DFT results

formula & case & method & remark & ²⁹Si Fermi contact term [MHz] & anisotropic HF interaction constant b for ²⁹Si (defined by A∥ = a + 2b) [MHz] \\
\hline
c-silicon & Fe interstitial adjacent to a H interstitial (Feᵢ–Hᵢ), charge +2, spin 3/2, about Cs symmetry, nucleus: Si with 4 Si at 2.35 to 2.39 Å and 1 Fe at 2.81 Å, 2.81 Å from the atom with the most spin & r2SCAN on HSE06 geometries & the isotropic part lacks core polarization & -3.83 & 0.82 \\